Computed values

La2PtGa in P21/m / r2SCAN / bulk modulus: 65 GPa
Nb$_2$CoP in P2$_1$/m / r2SCAN / bulk modulus: 225 GPa
C$_{11}$H$_{12}$Cl$_2$ in P-1 / r2SCAN+rVV10 / bulk modulus: 10 GPa
CsCl-type GdCd / r2SCAN / bulk modulus: 57 GPa
Sc$_2$AgSn$_4$ in I4/mmm / r2SCAN / bulk modulus: 69 GPa
C$_{20}$H$_{24}$CoN$_{14}$O$_4$ in P-1 / r2SCAN+rVV10 / bulk modulus: 18 GPa
KH$_3$P$_2$O$_6$ in P2$_1$/c / r2SCAN / bulk modulus: 26 GPa
Ti$_5$Mn$_4$Al in P4/mmm / r2SCAN / bulk modulus: 105 GPa